Computed values

| Formula | Case | Method | Remark | Result |
|---|---|---|---|---|
| a-GaZnO (Ga:Zn = 1:2) | O atom (neighbours Ga at 1.85 Å (which has 4 O), Ga at 1.92 Å (4 O), Zn at 1.96 Å (4 O); 2.76 Å from the defect) at an O vacancy (charge 0; the missing O was bonded to 2 Ga and 1 Zn; nearest metals Zn at 1.5 Å, Ga at 1.9 Å, Ga at 2.4 Å, Zn at 3.2 Å and Zn at 3.4 Å), broadened by 1 eV, energy scale aligned to the experimental peak of ZnO | r2SCAN with a full core hole | such values missed their lab check; a learned potential made the glass | rising-edge energy at 0.25 Mb in the O K-edge absorption spectrum 532.30 eV; absorption-weighted mean photon energy ⟨E⟩ at the O K edge from 528 to 548 eV 538.59 eV; O K-edge XAS peak position (1st of 3 peaks) 534.4 eV; O K-edge absorption peak energy (2nd of 3 peaks) 538.3 eV; O K-edge XANES peak position (peak 3 of 3) 542.0 eV |
| amorphous indium gallium zinc oxide with an atomic ratio of In:Ga:Zn = 3:2:1 | mean spectrum of 64 random O atoms, defects: none, broadening: 1 eV, energy calibration: ZnO peak (expt.) | r2SCAN with half a core hole | such values missed their lab check; a learned potential made the glass | rising-edge energy at 0.25 Mb in the O K-edge absorption spectrum 531.75 eV; absorption-weighted mean photon energy ⟨E⟩ at the O K edge from 528 to 548 eV 538.77 eV; O K-edge XAS peak position (1st of 2 peaks) 534.3 eV; O K-edge absorption peak energy (2nd of 2 peaks) 537.9 eV |
| amorphous indium gallium zinc oxide with an atomic ratio of In:Ga:Zn = 2:1:3 | O atom (neighbours Zn at 1.92 Å (which has 4 O), Zn at 1.95 Å (4 O), In at 2.23 Å (6 O), Zn at 2.37 Å (5 O)), defect-free, melt-quenched sample 7, broadened by 1 eV, energy scale aligned to the experimental peak of ZnO | LAK with a full core hole on r2SCAN geometries | such values missed their lab check; a learned potential made the glass | rising-edge energy at 0.25 Mb in the O K-edge absorption spectrum 531.52 eV; absorption-weighted mean photon energy ⟨E⟩ at the O K edge from 528 to 548 eV 537.94 eV; O K-edge XAS peak position (1st of 2 peaks) 533.7 eV; O K-edge absorption peak energy (2nd of 2 peaks) 537.4 eV |
| a-GaZnO (Ga:Zn = 5:1) | O atom (of a hydroxyl; neighbours Ga at 1.89 Å (which has 4 O), Zn at 2.02 Å (4 O), Zn at 2.20 Å (5 O); H at 1.007 Å; 1.01 Å from the defect) at interstitial H (charge +1; as a hydroxyl; nearest metals Ga at 2.4 Å, Zn at 2.5 Å, Zn at 2.5 Å, Ga at 2.6 Å and Ga at 2.8 Å), broadened by 1 eV, energy scale aligned to the experimental peak of ZnO | r2SCAN with a full core hole | such values missed their lab check; a learned potential made the glass | rising-edge energy at 0.25 Mb in the O K-edge absorption spectrum 534.31 eV; absorption-weighted mean photon energy ⟨E⟩ at the O K edge from 528 to 548 eV 539.82 eV; O K-edge XAS peak position (1st of 3 peaks) 536.4 eV; O K-edge absorption peak energy (2nd of 3 peaks) 539.2 eV; O K-edge XANES peak position (peak 3 of 3) 540.5 eV |
| amorphous indium gallium zinc oxide with an atomic ratio of In:Ga:Zn = 10:1:1 | O atom (neighbours In at 2.05 Å (which has 5 O), In at 2.10 Å (5 O), In at 2.11 Å (6 O)), defect-free, melt-quenched sample 5, broadened by 1 eV, energy scale aligned to the experimental peak of ZnO | LAK with a full core hole on r2SCAN geometries | such values missed their lab check; a learned potential made the glass | rising-edge energy at 0.25 Mb in the O K-edge absorption spectrum 531.37 eV; absorption-weighted mean photon energy ⟨E⟩ at the O K edge from 528 to 548 eV 537.98 eV; O K-edge XAS peak position (1st of 4 peaks) 534.7 eV; O K-edge absorption peak energy (2nd of 4 peaks) 537.5 eV; O K-edge XANES peak position (peak 3 of 4) 540.2 eV; oxygen K-edge absorption peak energy (4th of 4 peaks) 544.3 eV |
| amorphous indium gallium zinc oxide with an atomic ratio of In:Ga:Zn = 3:1:2 | O atom (neighbours Ga at 1.88 Å (which has 4 O), Zn at 1.94 Å (4 O), In at 2.13 Å (5 O), In at 2.39 Å (6 O)), defect-free, melt-quenched sample 5, broadened by 1 eV, energy scale aligned to the experimental peak of ZnO | r2SCAN with half a core hole | such values missed their lab check; a learned potential made the glass | rising-edge energy at 0.25 Mb in the O K-edge absorption spectrum 532.23 eV; absorption-weighted mean photon energy ⟨E⟩ at the O K edge from 528 to 548 eV 539.09 eV; O K-edge XAS peak position (1st of 2 peaks) 534.9 eV; O K-edge absorption peak energy (2nd of 2 peaks) 537.9 eV |
| a-InZnO (In:Zn = 1:2) | O atom (neighbours Zn at 1.92 Å (which has 4 O), Zn at 1.96 Å (4 O), In at 2.05 Å (5 O), In at 2.40 Å (6 O)), defect-free, melt-quenched sample 7, broadened by 1 eV, energy scale aligned to the experimental peak of ZnO | LAK with a full core hole on r2SCAN geometries | such values missed their lab check; a learned potential made the glass | rising-edge energy at 0.25 Mb in the O K-edge absorption spectrum 531.56 eV; absorption-weighted mean photon energy ⟨E⟩ at the O K edge from 528 to 548 eV 538.94 eV; O K-edge XAS peak position (1st of 3 peaks) 534.3 eV; O K-edge absorption peak energy (2nd of 3 peaks) 537.2 eV; O K-edge XANES peak position (peak 3 of 3) 546.2 eV |
| a-GaZnO (Ga:Zn = 1:5) | O atom (neighbours Ga at 1.95 Å (which has 4 O), Zn at 1.95 Å (4 O), Zn at 1.96 Å (4 O), Zn at 2.02 Å (4 O)), defect-free, melt-quenched sample 3, broadened by 1 eV, energy scale aligned to the experimental peak of ZnO | LAK with a full core hole on r2SCAN geometries | such values missed their lab check; a learned potential made the glass | rising-edge energy at 0.25 Mb in the O K-edge absorption spectrum 532.51 eV; absorption-weighted mean photon energy ⟨E⟩ at the O K edge from 528 to 548 eV 538.74 eV; O K-edge XAS peak position (1st of 3 peaks) 534.9 eV; O K-edge absorption peak energy (2nd of 3 peaks) 537.1 eV; O K-edge XANES peak position (peak 3 of 3) 543.0 eV |
| a-GaZnO (Ga:Zn = 2:1) | O atom (neighbours Ga at 1.86 Å (which has 5 O), Ga at 1.87 Å (4 O), Ga at 1.94 Å (4 O)), defect-free, melt-quenched sample 3, broadened by 1 eV, energy scale aligned to the experimental peak of ZnO | LAK with a full core hole on r2SCAN geometries | such values missed their lab check; a learned potential made the glass | rising-edge energy at 0.25 Mb in the O K-edge absorption spectrum 532.83 eV; absorption-weighted mean photon energy ⟨E⟩ at the O K edge from 528 to 548 eV 538.92 eV; O K-edge XAS peak position (1st of 3 peaks) 535.0 eV; O K-edge absorption peak energy (2nd of 3 peaks) 538.4 eV; O K-edge XANES peak position (peak 3 of 3) 546.1 eV |
| a-InGaO (In:Ga = 2:1) | O atom (neighbours Ga at 1.98 Å (which has 5 O), In at 2.11 Å (6 O), In at 2.16 Å (6 O), In at 2.19 Å (6 O)), defect-free, melt-quenched sample 5, broadened by 1 eV, energy scale aligned to the experimental peak of ZnO | r2SCAN with half a core hole | such values missed their lab check; a learned potential made the glass | rising-edge energy at 0.25 Mb in the O K-edge absorption spectrum 532.23 eV; absorption-weighted mean photon energy ⟨E⟩ at the O K edge from 528 to 548 eV 538.78 eV; O K-edge XAS peak position (1st of 3 peaks) 534.4 eV; O K-edge absorption peak energy (2nd of 3 peaks) 538.4 eV; O K-edge XANES peak position (peak 3 of 3) 540.5 eV |
| amorphous indium gallium zinc oxide with an atomic ratio of In:Ga:Zn = 1:2:1 | O atom (neighbours Ga at 1.85 Å (which has 4 O), Ga at 1.90 Å (5 O), Ga at 2.05 Å (5 O)), defect-free, melt-quenched sample 8, broadened by 1 eV, energy scale aligned to the experimental peak of ZnO | LAK with a full core hole on r2SCAN geometries | such values missed their lab check; a learned potential made the glass | rising-edge energy at 0.25 Mb in the O K-edge absorption spectrum 532.26 eV; absorption-weighted mean photon energy ⟨E⟩ at the O K edge from 528 to 548 eV 538.65 eV; O K-edge XAS peak position (1st of 3 peaks) 535.1 eV; O K-edge absorption peak energy (2nd of 3 peaks) 538.9 eV; O K-edge XANES peak position (peak 3 of 3) 542.7 eV |
| amorphous In-Ga oxide (In:Ga = 1:5) | O atom (neighbours Ga at 1.86 Å (which has 4 O), Ga at 1.88 Å (4 O), Ga at 1.96 Å (3 O); 2.9 Å from the defect) at an O vacancy (charge 0; the missing O was bonded to 3 Ga; nearest metals Ga at 1.4 Å, Ga at 1.5 Å, Ga at 2.3 Å, Ga at 2.7 Å and Ga at 3.4 Å), 1 eV broadening, energy scale calibrated to ZnO's measured peak | r2SCAN with half a core hole | such values missed their lab check; a learned potential made the glass; includes a lasting rearrangement of the glass | rising-edge energy at 0.25 Mb in the O K-edge absorption spectrum 533.06 eV; absorption-weighted mean photon energy ⟨E⟩ at the O K edge from 528 to 548 eV 539.06 eV; O K-edge XAS peak position (1st of 3 peaks) 535.6 eV; O K-edge absorption peak energy (2nd of 3 peaks) 537.4 eV; O K-edge XANES peak position (peak 3 of 3) 545.7 eV |